First-principles data

Crystal & Space group & Method & Optical permittivity ε_opt & Lowest optical phonon frequency [1/cm] & Maximum phonon frequency ω_max at Γ (with NAC) [1/cm] \\
\hline
brannerite-type O₆V₂Zn & C2/m, No. 12 & r²SCAN & 5.31 & 73 & 987 \\